| crystal | space group | case | theory | remark | result |
|---|---|---|---|---|---|
| an extra Cd atom in hydrogenated amorphous silicon nitride (SiN:H) with 20% H | - | charge 0, mean over cells' lowest sites | HSE06 on r2SCAN geometries | not checked against measurements; the glass is a bond-switching model; the glass settled further in some cells | solution energy relative to a free cadmium atom 0.57 eV |
| gaseous AsEt3 | - | name: triethylarsine | ωB97M-V without VV10//ωB97X-D3(BJ) | not checked against measurements | mean electronic polarisability at zero frequency 16.5 Å^3 |
| NH3 on Si(111) whose top Si atoms each carry one H | - | coverage 0.87 per nm², intact | r2SCAN+rVV10 | - | adsorbate charge state from Bader charge analysis (net charge, electron gain negative) 0.01 e; vacuum level shift ΔE_vac due to adsorption -0.45 eV |
| aqueous-phase [MoO2Cl2(H2O)2] | - | octahedral, singlet | B3LYP-D4/C-PCM with 12 explicit outer waters | - | mean distance from molybdenum to the coordinated chlorine atoms 2.390 angstrom; average Mo–O(oxo) bond length 1.694 angstrom; mean Mo–O(water) bond distance 2.271 angstrom; number of solute–outer water hydrogen bonds with the solute as donor 4; number of hydrogen bonds accepted from outer-sphere water molecules 3 |
| Ge-doped polar orthorhombic ZrO2 (Pca2₁) with Ge on 6.25% of cation sites | - | stress-free, one quasi-random Zr30Ge2O64 cell | r2SCAN+rVV10 | - | density 5.990 g/cm^3; effective frequency of the polar lattice vibrations 290 cm^-1 |
| unsupported w-GaN(11-20) film (P6_3mc, 10 cation layers) | - | with 1 HF taken up on each face per 29 Å² cell | one-shot HSE06 on r2SCAN+rVV10 orbitals and geometries | not checked against measurements; sensitive to the arrangement of H; the k-mesh can miss a band edge | EA (bulk band edge, mean of both faces) 4.41 eV |
| gas-phase reaction In(OEt)3 → InH(OEt)2 + MeCHO | - | - | r2SCAN-D4//PBE0-D3(BJ) | not checked against measurements | 298 K reaction enthalpy 77.3 kJ/mol |
| the (221)[1-10] symmetric tilt grain boundary in rutile TiO2 | - | - | r2SCAN meta-GGA | from thin grains and few k-points, so it can be tenths of an eV off; the two grains' band edges are offset, which narrows the gap; may depend on the cell's size | position of the highest occupied level relative to the bulk valence band edge -0.19 eV; lowest unoccupied level with respect to the bulk conduction band bottom 0.10 eV |
| 4H-silicon carbide | - | Y replacing Si, 4H polytype, charge 0, spin 1/2, on the quasi-cubic site of Si, about Cs symmetry, nucleus: C with 4 Si at 1.91 to 1.95 Å and 1 Y at 2.91 Å, 3.2 Å from the atom with the most spin | HSE06 hybrid DFT | - | principal ¹³C hyperfine coupling constant of smallest magnitude -1.24 MHz; intermediate-magnitude principal value of the ¹³C hyperfine tensor -1.48 MHz; ¹³C hyperfine tensor eigenvalue with the largest absolute value 7.85 MHz; core polarisation term of the ¹³C isotropic HFCC -3.50 MHz |
| reaction of the HF2⁻ anion with Si(OH)3–OSiH3 (model compound for SiO2) that cleaves the Si–O linkage in water | - | 4 further explicit waters, etchant at 1 mol/L, associative path | ωB97M-V/SMD//B3LYP-D4 | this method missed its lab check | overall free-energy barrier ΔG‡ (25 °C, largest climb from the reactants or any earlier minimum) 51.3 kJ/mol; decadic logarithm of the Eyring–Polanyi rate per bond in s⁻¹ at 25 °C with etchant at 1 mol dm⁻³ 3.8; log k_2 (Eyring, per bond, k_2 in M⁻¹ s⁻¹, 25 °C, infinite dilution) 3.8 |
| isolated neutral O–Pd atom pair | - | lowest electronic state found, head-on collision, by centre-of-mass energy | scalar-relativistic Hartree-Fock | not checked against measurements | turning-point distance for a collision energy of 3000 eV 0.2931 angstrom |
| copper | No. 225 | suspended (110)-oriented film, 0.88 nm in thickness,, 7 atomic layers | r2SCAN meta-GGA | not checked against measurements | energy per atom relative to the bulk crystal at 0 K 0.288 eV per atom; (E − E_bulk)/A at 0 K (A the nominal surface area) 1.79 J/m^2 |